crystal & symmetry & case & method & remark & ΔE$_{f}$ [eV] \\
\hline
MgY$_{2}$S$_{4}$ & Cmc2$_{1}$, No. 36 & neutral V$_\text{Y}$ (6-fold site), 28-atom cell, from the pure elements & LDA & doubtful: it includes the strain energy of another functional's geometry & 9.20 \\
CsIn$_{5}$S$_{8}$ & C2/m, No. 12 & neutral V$_\text{In}$ (site 2 of 3), 28-atom cell, from the pure elements & r²SCAN+D3(BJ) & - & 4.50 \\
La$_{2}$SbSe & P4/mmm, No. 123 & neutral V$_\text{Se}$, 32-atom cell, from the pure elements & GGA-PBEsol & - & 4.81 \\
MoGa$_{3}$ & P4$_{2}$/mnm, No. 136 & neutral H$_\text{i}$, 32-atom cell, Ga-rich & GGA-PBEsol & - & -0.02 \\
HfZr$_{2}$MoC$_{4}$ & R3m, No. 160 & neutral V$_\text{Hf}$, 32-atom cell, from the pure elements & r²SCAN & - & 8.01 \\
Ti$_{2}$Pt$_{3}$S$_{5}$Se$_{5}$ & P3m1, No. 156 & neutral V$_\text{S}$ (site 3 of 5), 45-atom cell, from the pure elements & rVV10 & - & 1.85 \\
ScIn$_{4}$GaN$_{6}$ & Cm, No. 8 & neutral Sc$_\text{In}$ (site 3 of 4), 36-atom cell, from the pure elements & SG4 & - & -3.41 \\
Y8Ge3PS4 & R-3m & neutral Ge interstitial, 32-atom cell, from the pure elements & HSE & doubtful: it includes the strain energy of another functional's geometry & 2.35 \\
Li$_{4}$Ca$_{3}$Si$_{2}$N$_{6}$ & C2/m, No. 12 & neutral Li$_\text{Ca}$ (8-fold site), 30-atom cell, from the pure elements & MACE-MPA-0 (machine-learned potential) & - & 1.29 \\
CoPtGe$_{2}$ & P2$_{1}$/m, No. 11 & neutral Co$_\text{Pt}$, 32-atom cell, from the pure elements & r²SCAN & - & 1.14 \\
Y$_{3}$Au$_{2}$Ag & P4/mmm, No. 123 & neutral V$_\text{Au}$, 24-atom cell, from the pure elements & r²SCAN & - & 2.29 \\
PdCuAl2 & P4/mmm & neutral Pd vacancy, 32-atom cell, from the pure elements & r²SCAN+SOC & doubtful: it includes the strain energy of another functional's geometry & 1.83 \\